Formula	Space group	Case	Method	Remark	Result
Zn2PtO4	P4122	-	DFT (r2SCAN)	-	calculated energy gap 2.20 eV
MgAl2Si6	Pm	-	DFT (r2SCAN)	-	total magnetic moment per atom 0.00 Bohr magnetons per atom
BeCdGe2P4	I-4, No. 82	-	r²SCAN's bands fitted to HSE06's (with spin-orbit coupling)	-	band gap used in the calculation (HSE06 with spin-orbit coupling) 1.69 eV
SrTa2O6	Pnma	temperature: 300	Boltzmann equation in r²SCAN	-	lattice thermal conductivity (κ_xx + κ_yy + κ_zz)/3 at 300 K in r2SCAN 5.25 W/m-K; minimum over directions of the lattice thermal conductivity κ_l at 300 K from r2SCAN Boltzmann transport 3.73 W/m-K; mean fractional phonon linewidth ⟨Γ/ω⟩ at T = 300 K from r²SCAN 2.0 %; ratio of coherence conductivity κ_c to total lattice thermal conductivity κ_L at 300 K (BTE with the r2SCAN functional) 10.71 %
LiRu2Os3B9	P-62m	-	DFT (r2SCAN)	-	formation energy per atom -0.12 eV per atom
Ta4C3	R3m, No. 160	-	Ziman's formula (on r²SCAN's electron-phonon coupling, with PBEsol's spin-orbit correction)	-	temperature coefficient of the phonon-limited resistivity at 300 K 0.421 % per K
Nd2Mn2O7	Cmc21, No. 36	-	r²SCAN+U	-	formation energy per atom -2.76 eV per atom
SmRhS3	Pnma, No. 62	-	DFT (r2SCAN)	4f moments left out	total magnetic moment per atom 0.00 Bohr magnetons per atom